DFT results

orthorhombic Nb-W compound NbW [No. 65], (010)-oriented surface, film thickness 13.5 Å
functional: r2SCAN+SOC
E_surf: 2.82 J m-2

monoclinic Co2Ni2GeSi3 [No. 6]
functional: DFT-PBEsol
DOS within ~0.4 eV of E_F: 0.362 states/eV per atom